DFT results

| formula | case | functional | remark | core-level In 3d5/2 binding energy (from the vacuum level of the adsorbate-free surface, calibrated to one measured line) [eV] |
|---|---|---|---|---|
| hydroxylated wurtzite ZnO(0001), with 5.6 bridging OH per nm² | In atom (in C6H15InN; bonded to 2 C, and to 2 O of the surface) of the adsorbed product of the step O-H* + InMe2(dmp) → O-InMe(dmp)* + CH4 (dmp = 3-dimethylaminopropyl), coverage 0.92 per nm² | PBEsol ΔSCF on r²SCAN+rVV10 geometries | its lab check passed, but had no case like this; the slab has an unscreened polarization field; the slab's own field lowers the top's lines by roughly 0.2 eV against the substrate's; its calibration, in a metal, may not carry over; the product may have lower forms | 447.35 |